Simulation summary

Within PBEsol, LaCu2Zn2 [I4/mmm] is found to have a bulk modulus of 87 GPa.

Within PBEsol, Ag2CdGeTe2Se2 [C2] is found to have a bulk modulus of 47 GPa.

Within PET-OMAD-S (machine-learned potential), Ge9Si5 [R3m] is found to have a bulk modulus of 72 GPa.

Cs2Rb2Mg3CdP4 [Fmm2] was studied in PBEsol, where its bulk modulus equals 24 GPa.

KNa2Au3SbP [R3m] was studied in PBEsol, where its bulk modulus equals 32 GPa.

Within PET-OMat-S (machine-learned potential), TaPd2P2 [P-3m1] is found to have a bulk modulus of 167 GPa.

Zr2BTe [R-3m] was studied in PET-OMat-S (machine-learned potential), where its bulk modulus equals 113 GPa.

Ti5AgAl4 [P4/mmm] was studied in PBEsol, where its bulk modulus equals 122 GPa.

Within PBEsol, Rb2PdH6 [Fm-3m] is found to have a bulk modulus of 15 GPa.

Within SevenNet-l3i5 (machine-learned potential), Ba2SeS2 [Cmc21] is found to have a bulk modulus of 33 GPa.

Within PET-OMAD-S (machine-learned potential), CaAl2C2 [P-3m1] is found to have a bulk modulus of 125 GPa.

Lu2Ir3Ga [R-3m] was studied in PET-OMat-S (machine-learned potential), where its bulk modulus equals 172 GPa.

Within SevenNet-0 (machine-learned potential), Sc3Ni6Zn2In [Immm] is found to have a bulk modulus of 120 GPa.

Within PBEsol, Ba3Hf2ZrO9 [Cmmm] is found to have a bulk modulus of 167 GPa.

SrPb2O2I2 [C2/m] was studied in rVV10, where its bulk modulus equals 28 GPa.

Within PBEsol, VRhGe [F-43m] is found to have a bulk modulus of 188 GPa.

HfTiNbIn [P4mm] was studied in MACE-MPA-0 (machine-learned potential), where its bulk modulus equals 109 GPa.

In4Si3GeO14 [R-3m] was studied in MACE-MPA-0 (machine-learned potential), where its bulk modulus equals 210 GPa.

Within PET-MAD-S 1.6 (machine-learned potential), ScGaAlN3 [P3m1] is found to have a bulk modulus of 236 GPa.

Within PBEsol, Hf2CN4 [P-3m1] is found to have a bulk modulus of 181 GPa.

Ga2Al2PSb2As [C2] was studied in PET-OMat-S (machine-learned potential), where its bulk modulus equals 57 GPa.

Sc2FePd [P4/mmm] was studied in PBEsol, where its bulk modulus equals 130 GPa.

Within PET-OMat-S (machine-learned potential), Zr3ScAg4Ga4 [C2/m] is found to have a bulk modulus of 94 GPa.

wurtzite-derived Mg2SbN3 [Cmc21] was studied in PET-OMAD-S (machine-learned potential), where its bulk modulus equals 119 GPa.